PET-OMAD-S (machine-learned potential) gives Hf2Zr2C3O in #166 (pressurized to 15 GPa) a volume per atom of 12 Å3/atom. DFT-HSE06 predicts that ZrTi2Pt3Si3 in #156 has a formation energy per atom of -1.1 eV/atom. SCAN gives a sheet of GeBiSbTe4 (remark: doubtful) an electron affinity (EA) of 4.9 eV. DFT-PBEsol gives a sheet of Sn2GeSe6 (both in-plane lattice constants changed by -0.5%) an ionization potential of 5.7 eV. DFT-PBEsol predicts that cubic perovskite SmNiO3 (initial symmetry P4/mmm) has a D_calc of 8.231 g/cm3, a mean nearest-neighbor separation of 2.019 angstrom and a minimum distance from Ni to any other atom of 1.865 angstrom. DFT-r2SCAN predicts that ordered HgS0.25Se0.25Te0.5 in #12 (remark: doubtful) has a formation energy per atom of 0.0 eV/atom. DFT-PBEsol predicts that NbCo2Ag in Pm-3m has a reflectivity at 589 nm of 63.75 %, an extinction coefficient k at 589 nm of 4.293 and a real part of the complex refractive index at 193 nm of 1.139. DFT-PBEsol predicts that W2RuNi2Si4 in #156 has a volume per atom of 15 Å3/atom. DFT-r2SCAN gives Sn4Ge5Si5 in #160 a unit-cell parameter a of 4.142 angstrom, a lattice constant c of 71.02 angstrom, a D_calc of 4.619 g/cm3, a mean nearest-neighbor separation of 2.494 angstrom, a minimum distance from Ge to its nearest neighbors of 2.399 angstrom and a longest Ge bond length in the first coordination shell of 2.647 angstrom. DFT-r2SCAN gives ordered In0.5Al0.5S in #15 a volume per atom of 25 Å3/atom. HSE12 predicts that ScO2 in #12 (-1.2% (001) biaxial strain) has an electron band mass of 1.43 m_0. HSE12s gives PdNi12Ag3 in #123 (remark: doubtful: the cells may be in different spin or electronic states, so their differences needn't come from the stated change) a density of states within about 0.4 eV of the Fermi energy of 0.377 states/eV per atom, a spin polarisation near the Fermi level of -49.28 % and a largest single-site spin moment (m_max) of 1.245 Bohr magnetons.